Simulation summary

compound	space group	system	functional	remark	step dipole moment per repeat unit (positive when it reduces the work function) [D]
Rh	Fm-3m, No. 225	step edge parallel to [1-12] between (110) terraces, unreconstructed, one layer high, from the vicinal (11 9 -1) surface with terraces 10.9 Å wide	r²SCAN+rVV10 on rescaled PBEsol geometries	run without spin, though a magnetic state lies lower; rough, as it depends on the slab's thickness; such dipoles came out smaller than the few measured ones	-0.023
Ti	P63/mmc	open step along [1-100] on the (0001) surface, unreconstructed, one layer high, from the vicinal (11-29) surface with terraces 6.5 Å wide, mean of two alternating steps	LDA on rescaled PBEsol geometries	such dipoles came out smaller than the few measured ones	0.668
Ir	Fm-3m	step along [1-10] on the (110) surface, unreconstructed, one layer high, from the vicinal (5 5 -1) surface with terraces 9.6 Å wide	RPBE on rescaled PBEsol geometries	rough, as it depends on the slab's thickness; such dipoles came out smaller than the few measured ones	-0.060